Within r2SCAN ΔSCF, the Va$_\text{N}$–H$_\text{i}$ complex in AlN (charge -2, atom: Al with 3 N at 1.92 to 1.97 Å, 1.9 Å from the defect) (remark: such values missed their lab check, which had only other elements) is found to have a ΔBE(Al 2p) vs. defect-free bulk of -1.87 eV, an initial-state term of ΔE$_{B}$(Al 2p) (defective minus perfect crystal) of -1.32 eV and a core-hole screening component of the aluminum 2p XPS chemical shift vs. the defect-free crystal of -0.55 eV.
Al$_\text{i}$ in alpha-Al$_{2}$O$_{3}$ (charge +1, atom: Al with 6 O at 1.94 to 2.16 Å and 2 Al at 2.18 to 2.40 Å, part of the defect) was studied in r2SCAN ΔSCF (remark: such values missed their lab check, which had only other elements), where its ΔBE(Al 2p) vs. defect-free bulk equals -1.40 eV, its initial-state term of ΔE$_{B}$(Al 2p) (defective minus perfect crystal) equals -0.78 eV and its core-hole screening component of the aluminum 2p XPS chemical shift vs. the defect-free crystal equals -0.62 eV.
Within r2SCAN ΔSCF on HSE06 geometries, an Al atom (bonded to 4 O at 1.70 to 1.85 Å; 2.9 Å from the defect's centre; 3.1 Å into the amorphous Al2O3 from the interface) at an O vacancy with added H (charge +3; 1.9 Å into the amorphous Al2O3 from the interface) in a stack of amorphous Al2O3 on amorphous SiO2 (remark: atoms' shifts narrowly missed their lab check; one small model of the interface; includes a wider rearrangement of the stack; atoms move off their sites; the passivant doesn't stay bonded at the defect; the frozen core made Al's shifts 12% off in test molecules) is found to have an Al 2p chemical shift from the average binding energy in the bulk-like region of the amorphous Al$_{2}$O$_{3}$ in the absence of the defect of 0.90 eV.
An Al atom (bonded to 4 O at 1.74 to 1.81 Å; 3.0 Å from the defect's centre; 1.3 Å into the amorphous Al2O3 from the interface) at an O vacancy (charge +2; 2.0 Å into the amorphous Al2O3 from the interface) in a stack of a-Al$_{2}$O$_{3}$/a-InGaZnO$_{4}$ stack was studied in HSE06 ΔSCF (remark: atoms' shifts narrowly missed their lab check; one small model of the interface; includes a wider rearrangement of the stack; the frozen core made Al's shifts 12% off in test molecules; not converged with the cell's size), where its change in the same atom's Al 2p binding energy on introducing the defect equals 0.66 eV.
Within r2SCAN ΔSCF on HSE06 geometries, an Al atom (bonded to 4 O at 1.70 to 1.80 Å; 1.8 Å from the defect's centre; 3.3 Å into the amorphous Al2O3 from the interface) at an O vacancy (charge +2; 5.1 Å into the amorphous Al2O3 from the interface) in a stack of a-Al$_{2}$O$_{3}$/a-InGaZn$_{4}$O$_{7}$ stack (remark: atoms' shifts narrowly missed their lab check; one small model of the interface; includes a wider rearrangement of the stack; the frozen core made Al's shifts 12% off in test molecules) is found to have a change in the same atom's Al 2p binding energy on introducing the defect of 1.09 eV.
An Al atom (bonded to 6 O at 1.74 to 2.07 Å; 5.8 Å into the amorphous Al2O3 from the interface at the C face (000-1) of 4H-SiC) in a stack of Al$_{2}$O$_{3}$-covered 4H-SiC(0001) was studied in HSE06 ΔSCF (remark: atoms' shifts narrowly missed their lab check; one small model of the interface; the frozen core made Al's shifts 12% off in test molecules), where its ΔBE(Al 2p) vs. the amorphous Al$_{2}$O$_{3}$ interior mean equals -0.46 eV.
Within PBEsol ΔSCF on HSE06 geometries, an Al atom (bonded to 3 O at 1.75 to 1.83 Å and 1 Al at 2.54 Å; 1.5 Å from the defect's centre; 3.1 Å into the amorphous Al2O3 from the interface at the N face (000-1) of Al0.25Ga0.75N) at an O vacancy (charge 0; 2.9 Å into the amorphous Al2O3 from the interface at the N face (000-1) of Al0.25Ga0.75N) in a stack of Al$_{2}$O$_{3}$-covered Al$_{0.25}$Ga$_{0.75}$N(0001) (remark: atoms' shifts narrowly missed their lab check; one small model of the interface; the glass has partly ordered; the frozen core made Al's shifts 12% off in test molecules) is found to have a change in the same atom's Al 2p binding energy on introducing the defect of -0.67 eV, a ΔE$_{B}$^initial(Al 2p) vs. the same atom without the defect of -0.17 eV and a final-state (screening) contribution to the Al 2p binding energy shift relative to the same atom in the defect-free structure of -0.50 eV.
Within r2SCAN ΔSCF on HSE06 geometries, an Al atom (bonded to 5 O at 1.79 to 2.19 Å; 1.7 Å from the defect's centre; 2.0 Å into the amorphous Al2O3 from the interface) at an O vacancy (charge +2; 0.3 Å into the amorphous Al2O3 from the interface) in a stack of a-HfO$_{2}$/a-Al$_{2}$O$_{3}$ stack (remark: atoms' shifts narrowly missed their lab check; one small model of the interface; includes a wider rearrangement of the stack; atoms move off their sites; the defect has rebonded away from its first site; the frozen core made Al's shifts 12% off in test molecules) is found to have a change in the same atom's Al 2p binding energy on introducing the defect of 0.48 eV.
Within HSE06 ΔSCF on r2SCAN geometries, the Al$_\text{Ga}$–O$_\text{i}$ complex in InGaZnO$_{4}$ in #10 (Ga and Zn ordered in rows, charge -2, atom: Al with 5 O at 1.74 to 2.12 Å, part of the defect) (remark: such values missed their lab check, which had only other elements) is found to have an Al 2p binding energy minus that of aluminum substituting for gallium in charge state 0 of -0.99 eV.
An Al atom (bonded to 1 O at 1.83 Å and 8 Ti at 2.67 to 3.16 Å; bonded to the added O; 4.1 Å into the electrode from the electrode's outer plane) at interstitial O (4.1 Å into the electrode from the electrode's outer plane) in a stack of monoclinic HfO$_{2}$(001) sandwiched between Ti$_{3}$AlC(001) electrodes was studied in r2SCAN ΔSCF (remark: atoms' shifts narrowly missed their lab check; one small model of the interface; the stack's own moments are left out; the frozen core made Al's shifts 12% off in test molecules), where its change in the same atom's Al 2p binding energy on introducing the defect equals 0.56 eV.
Within r2SCAN ΔSCF on HSE06 geometries, an Al atom (bonded to 5 O at 1.81 to 1.91 Å; 2.1 Å from the defect's centre; 1.8 Å into the amorphous Al2O3 from the interface at the Ga face (0001) of GaN) at an O vacancy (charge 0; 0.8 Å into the amorphous Al2O3 from the interface at the Ga face (0001) of GaN) in a stack of Al$_{2}$O$_{3}$-covered GaN(0001) (remark: atoms' shifts narrowly missed their lab check; one small model of the interface; the glass has partly ordered; the frozen core made Al's shifts 12% off in test molecules) is found to have a change in the same atom's Al 2p binding energy on introducing the defect of 0.07 eV.
O$_\text{As}$ in AlAs (charge -1, atom: Al with 1 O at 1.98 Å, 3 As at 2.62 to 2.86 Å and 1 Al at 2.75 Å, 2.0 Å from the defect) was studied in PBEsol ΔSCF on r2SCAN geometries (remark: such values missed their lab check, which had only other elements), where its ΔBE(Al 2p) vs. defect-free bulk equals 0.07 eV.
An Al atom (bonded to 4 O at 1.72 to 1.82 Å; 5.3 Å into the amorphous Al2O3 from the interface) in a stack of a-Al$_{2}$O$_{3}$/a-Si$_{3}$N$_{4}$ stack was studied in PBEsol ΔSCF on HSE06 geometries (remark: atoms' shifts narrowly missed their lab check; one small model of the interface; the frozen core made Al's shifts 12% off in test molecules), where its ΔBE(Al 2p) vs. the amorphous Al$_{2}$O$_{3}$ interior mean equals -0.22 eV, its Al 2p BE shift due to initial-state effects, relative to the average BE inside the a-Al$_{2}$O$_{3}$ layer equals -0.31 eV and its final-state term of ΔE$_{B}$(Al 2p) relative to the mean line inside the a-Al$_{2}$O$_{3}$ equals 0.09 eV.
An Al atom (bonded to 4 O at 1.85 to 1.92 Å; 2.0 Å from the defect's centre; 4.6 Å into the amorphous Al2O3 from the interface) at an O vacancy (charge 0; 4.5 Å into the amorphous Al2O3 from the interface) in a stack of Al$_{2}$O$_{3}$-covered, cation-terminated In$_{0.5}$Ga$_{0.5}$As(001) was studied in PBEsol ΔSCF on HSE06 geometries (remark: atoms' shifts narrowly missed their lab check; one small model of the interface; the alloy is an ordered stand-in; the frozen core made Al's shifts 12% off in test molecules), where its Al 2p chemical shift from the average binding energy in the bulk-like region of the amorphous Al$_{2}$O$_{3}$ in the absence of the defect equals -0.21 eV, its initial-state part of ΔE$_{B}$(Al 2p) w.r.t. the mean E$_{B}$ of interior sites in amorphous Al$_{2}$O$_{3}$ with the defect absent equals 0.52 eV and its core-hole relaxation contribution to the Al 2p chemical shift vs. the defect-free a-Al$_{2}$O$_{3}$ interior average equals -0.73 eV.
Within PBEsol ΔSCF on HSE06 geometries, an Al atom (bonded to 4 O at 1.79 to 1.99 Å and 1 N at 1.99 Å; 1.0 Å into the amorphous Al2SiO5 from the interface at the N face (000-1) of GaN) in a stack of Al$_{2}$SiO$_{5}$-covered GaN(0001) (remark: atoms' shifts narrowly missed their lab check; one small model of the interface; the frozen core made Al's shifts 12% off in test molecules) is found to have a ΔBE(Al 2p) vs. the amorphous Al$_{2}$SiO$_{5}$ interior mean of -0.84 eV, an Al 2p BE shift due to initial-state effects, relative to the average BE inside the a-Al$_{2}$SiO$_{5}$ layer of -0.54 eV and a final-state term of ΔE$_{B}$(Al 2p) relative to the mean line inside the a-Al$_{2}$SiO$_{5}$ of -0.30 eV.